DFT results

DFT-PBEsol predicts that hexagonal Rh₂B₃ (P6₃/mmc) has a minimum optical phonon frequency ω_min at the Γ point (imaginary modes negative) of 103.3 1/cm.